First-principles data

BeHI (#36) / r2SCAN+rVV10 shifted to the HSE06 gap / onset of direct absorption at 1 per μm: 5.22 eV / calculated onset above band gap: 0.39 eV / onset of direct absorption at 10 per μm: 5.71 eV / direct absorption at 589 nm: 0.00 per μm / efficiency of an ideal solar cell 0.5 μm thick by direct absorption: 0.0 %
BaCo2(PO4)2 (#14) / r2SCAN+U shifted to the HSE06 gap / onset of direct absorption at 1 per μm: 5.12 eV / calculated onset above band gap: 0.13 eV / onset of direct absorption at 10 per μm: 6.15 eV / direct absorption at 589 nm: 0.00 per μm / efficiency of an ideal solar cell 0.5 μm thick by direct absorption: 0.0 %
tetragonal PbVO3 / r2SCAN+U shifted to the HSE06 gap / onset of direct absorption at 1 per μm: 3.34 eV / calculated onset above band gap: 0.15 eV / onset of direct absorption at 10 per μm: 3.60 eV / direct absorption at 589 nm: 0.00 per μm / efficiency of an ideal solar cell 0.5 μm thick by direct absorption: 1.8 %
Al2Se3 (Cc) / r2SCAN shifted to the HSE06 gap / onset of direct absorption at 1 per μm: 3.19 eV / calculated onset above band gap: 0.29 eV / onset of direct absorption at 10 per μm: 4.16 eV / direct absorption at 589 nm: 0.00 per μm / efficiency of an ideal solar cell 0.5 μm thick by direct absorption: 3.7 %
CaBi2O4 (#15) / r2SCAN shifted to the HSE06 gap / onset of direct absorption at 1 per μm: 3.84 eV / calculated onset above band gap: 0.17 eV / onset of direct absorption at 10 per μm: 4.24 eV / direct absorption at 589 nm: 0.00 per μm / efficiency of an ideal solar cell 0.5 μm thick by direct absorption: 0.2 %
C6H8FeN8O2S2 (#15) / r2SCAN+rVV10 shifted to the HSE06 gap / onset of direct absorption at 1 per μm: 3.88 eV / calculated onset above band gap: 0.74 eV / onset of direct absorption at 10 per μm: 5.31 eV / direct absorption at 589 nm: 0.00 per μm / efficiency of an ideal solar cell 0.5 μm thick by direct absorption: 0.6 %
Rb3Sc3NpS8 (R-3m) / r2SCAN+rVV10 shifted to the HSE06 gap / onset of direct absorption at 1 per μm: 3.43 eV / calculated onset above band gap: 0.61 eV / onset of direct absorption at 10 per μm: 4.15 eV / direct absorption at 589 nm: 0.00 per μm / efficiency of an ideal solar cell 0.5 μm thick by direct absorption: 1.5 %
C4H4F3LiO6S (#14) / r2SCAN+rVV10 shifted to the HSE06 gap / onset of direct absorption at 1 per μm: 8.17 eV / calculated onset above band gap: 0.11 eV / onset of direct absorption at 10 per μm: 8.25 eV / direct absorption at 589 nm: 0.00 per μm / efficiency of an ideal solar cell 0.5 μm thick by direct absorption: 0.0 %